Computed values

[PBEsol] In5P2AsSb2 in Cm: computed energy gap between occupied and unoccupied states = 0.000 eV
[PW91] ordered GeS0.25Se0.75 in Pm, antimony at the germanium position (Sb(Ge)) (site 1 of 4), 25% Sb-doped: computed energy gap between occupied and unoccupied states = 0.000 eV
[PBEsol] pyrochlore AgSbO3: computed energy gap between occupied and unoccupied states = 0.148 eV
[r2SCAN] In6NP2As3 in P3m1, germanium at the arsenic position (Ge(As)) (site 3 of 3), 16.7% Ge-doped: computed energy gap between occupied and unoccupied states = 0.000 eV
[r²SCAN+rVV10] 2H-WSe2 in P63/mmc, iron at the tungsten position (Fe(W)), 12.5% Fe doping, +4.5% biaxial strain in the (0001) plane (remark: doubtful: the moment doesn't fit the electron count, so bands are partly filled on this k-mesh): computed energy gap between occupied and unoccupied states = 0.000 eV
[HSE06] HfVO4 in Pmn21, neutral Hf-on-V antisite, 24-atom cell: computed energy gap between occupied and unoccupied states = 2.711 eV, net magnetic moment of the simulation cell (spin only) = 3 Bohr magnetons, maximum atom-resolved spin moment = 1.012 Bohr magnetons
[PBE+D3(BJ)] Bi3SbTe6 in Cm: computed energy gap between occupied and unoccupied states = 0.166 eV
[LDA] Al4As2SbP in R3m, neutral antisite arsenic on the aluminum sublattice (As(Al)) (next to 1 As and 3 Sb), 32-atom simulation cell: computed energy gap between occupied and unoccupied states = 0.000 eV
[HSE06] Li3SbTe4 in P-43m, arsenic at the tellurium position (As(Te)), site fraction 1/16: computed energy gap between occupied and unoccupied states = 0.985 eV, net magnetic moment of the simulation cell (spin only) = 1 Bohr magnetons, maximum atom-resolved spin moment = 0.353 Bohr magnetons
[PBEsol] MgGeN2 in P3m1: computed energy gap between occupied and unoccupied states = 0.192 eV
[revTPSS] In2BiSbTe6, neutral antisite indium on the tellurium sublattice (In(Te)) (next to 2 Bi and 1 In) in a sheet, 20-atom simulation cell: computed energy gap between occupied and unoccupied states = 0.000 eV
[PBE] In5P2As3 in Cm, Se substituting for P (site 2 of 2), 1 in 6: computed energy gap between occupied and unoccupied states = 0.000 eV
[r2SCAN] ordered MoSe0.5Te1.5 in P21/m, arsenic at the tellurium position (As(Te)) (site 1 of 3), 16.7% As-doped: computed energy gap between occupied and unoccupied states = 0.000 eV
[LDA] Zn3Hg2CdSe6 in Cm, aluminum at the zinc position (Al(Zn)) (site 2 of 2), 16.7% Al-doped: computed energy gap between occupied and unoccupied states = 0.000 eV
[HSE06@PBE] Al2GaInO6 in R3, nitrogen at the oxygen position (N(O)) (3-fold site), 16.7% N-doped: computed energy gap between occupied and unoccupied states = 1.989 eV, net magnetic moment of the simulation cell (spin only) = 1 Bohr magnetons, maximum atom-resolved spin moment = 0.272 Bohr magnetons
[PBE] Ga3In4As7 in Cm: computed energy gap between occupied and unoccupied states = 0.000 eV